r2SCAN run on amorphous ternary oxide containing indium and zinc in a mole ratio of 1 to 1, O atom (bonded to 1 In and 3 Zn; 3.68 Å from the defect) at interstitial H (charge -1; as a hydroxyl; nearest metals Zn at 2.0 Å, In at 2.4 Å, In at 2.7 Å, In at 2.7 Å and In at 3.0 Å) (remark: not checked against measurements; a learned potential made the glass; metals trap two of the electrons, and in HSE06 such forms are almost never as stable as charge +1; without the cell's charged background, about 0.2 eV higher per unit of positive charge; with the core hole its sign may differ) finished: initial-state O 1s binding-energy shift (relative to its element's mean in the defect-free film) = 0.22 eV, initial-state O 1s binding-energy shift (relative to the same atom without the defect) = 0.08 eV
ωB97M-V//PBE0-D3(BJ) run on the gas-phase reaction Ge(NMe2)(OiPr)3 → Ge(OiPr)3 + NMe2 (remark: not checked against measurements) finished: bond dissociation enthalpy at 298 K = 319.2 kJ/mol, Gibbs energy of reaction at 298 K and 1 bar = 257 kJ/mol, Gibbs energy of reaction at 500 K and 1 bar = 215 kJ/mol, Gibbs energy of reaction at 700 K and 1 bar = 173 kJ/mol
HSE06 run on an interstitial O2 molecule in amorphous In-Ga-Zn oxide (In:Ga:Zn = 4:2:3), at a site beside a void where it rests at charge 0 as a triplet O2 molecule, with O bonded to no metal, and O bonded to In at 2.58 Å (remark: a learned potential made the glass; not checked against measurements, and a related check on crystals missed; one site in one model) finished: transition level below conduction band (0/-2) = 0.77 eV, transition level below conduction band (0/-1) = 0.88 eV, transition level below conduction band (-1/-2) = 0.67 eV
LAK on r2SCAN geometries run on heavily germanium-doped 3C-SiC (F-43m) with 1.56% carbon-site substitution (7.6×10²⁰ cm⁻³), periodic dopants in the neutral charge state, lattice vectors of the r2SCAN-relaxed undoped host, spin-orbit effects omitted (remark: not checked against measurements) finished: dopant scattering potential for electrons (rms matrix element times cell volume, between states 1.44 Å⁻¹ apart and 0.00 eV from the band edge) = 71 eV Å³